AuInS [P2_1/c] by r2SCAN meta-GGA → bulk modulus K 57 GPa
Ni3CrS4 [P-43m] by r2SCAN meta-GGA → bulk modulus K 59 GPa
Y3RuAg [C2/m] by r2SCAN meta-GGA → bulk modulus K 66 GPa
CaZnSi [P6_3/mmc] by r2SCAN meta-GGA → bulk modulus K 60 GPa
LuRh3C [Pm-3m] by r2SCAN meta-GGA → bulk modulus K 224 GPa
Mn2Rh3In [Cmmm] by r2SCAN meta-GGA → bulk modulus K 173 GPa
La4Au3Ge [Pmm2] by r2SCAN meta-GGA → bulk modulus K 67 GPa
Cu4AgZn5 [P4/mmm] by r2SCAN meta-GGA → bulk modulus K 128 GPa
ordered Hg0.2Cd0.8S [R3m] by r²SCAN+rVV10 → bulk modulus K 63 GPa
ZrCo4Ge6 [I-42m] by r2SCAN meta-GGA → bulk modulus K 151 GPa
Mg14AlBi [Amm2] by r2SCAN meta-GGA → bulk modulus K 42 GPa
Ba4CaSb3O12 [Im-3m] by r2SCAN meta-GGA → bulk modulus K 132 GPa